Computed values

At the r2SCAN+SOC level, NbAg2 (I4/mmm) (under an applied pressure of 9 GPa) shows a density of states N(E) averaged over approximately EF ± 0.2 eV of 0.607 states/eV per atom and an average Fermi velocity of 6.051 10⁵ m/s.
According to PBEsol, AuAg (Pm) (under +2.25% shear between [010] and [001]) has a density of states N(E) averaged over approximately EF ± 0.2 eV of 0.258 states/eV per atom, a strain energy Es of 0.702 meV per atom and a shear stress of 0.578 GPa.
At the r2SCAN level, CdPbS2 (P4/mmm) (under an applied pressure of 4 GPa) shows a density of states N(E) averaged over approximately EF ± 0.2 eV of 0.101 states/eV per atom.
According to PBE, CaAg3 (I4/mmm) has a density of states N(E) averaged over approximately EF ± 0.2 eV of 0.392 states/eV per atom and an average Fermi velocity of 8.831 10⁵ m/s.
At the PBEsol level, ordered PtGe0.25Si0.75 (Pm) (uniaxial [100] strain of +2.4%) shows a density of states N(E) averaged over approximately EF ± 0.2 eV of 0.249 states/eV per atom, a strain energy Es of 4.520 meV per atom and a uniaxial stress (tension positive) of 3.776 GPa.
According to PBEsol, Ca2FeSnO6 (P4/mmm) (remark: doubtful) has a density of states N(E) averaged over approximately EF ± 0.2 eV of 0.120 states/eV per atom and a spin polarisation near the Fermi level of -26.12 %.
At the PBE+D3(BJ) level, SnBi2P2I2 (R3m) (under an applied pressure of 6 GPa) shows a density of states N(E) averaged over approximately EF ± 0.2 eV of 0.470 states/eV per atom.
According to rSCAN, elemental antimony (Sb) (Pm-3m) (under an applied pressure of 3 GPa) has a density of states N(E) averaged over approximately EF ± 0.2 eV of 0.453 states/eV per atom and an average Fermi velocity of 16.34 10⁵ m/s.